Simulation summary

At the r2SCAN level, a neutral missing palladium atom (next to 2 Ge and 9 Pd) in Pd4Ge in #65 (supercell of 30 atoms) shows a mean outward shift of the defect site's first shell of neighbours of -0.030 Å and a largest shift of a host atom of 0.050 Å.
At the PBEsol level, the (11-20) surface of BaMgAu2 in R-3m (14.1 Å film) shows a density of states within about 0.2 eV of the Fermi level of 0.530 states/eV per atom.